First-principles data

DFT (LDA) gives rocksalt SrO (+1.6% (001) biaxial strain) a lowest zone-center optical phonon frequency (negative if imaginary) of 180.8 1/cm, a relative permittivity ε_r (electronic contribution, averaged over directions) of 3.858, a n_∞ (orientational average) of 1.964 and a double refraction (n_e − n_o) of 0.005. When unstrained SrO (Fm-3m) is measured, the electronic permittivity is 3.31 (square of refractive index) and the refractive index is 1.87 (average index).

DFT-HSE06 predicts that ordered Hg0.2Cd0.8Se0.4Te0.6 in R3m has a calculated minimum direct band gap of 0.734 eV and a m_h* (harmonic average over directions) of 0.199 mₑ.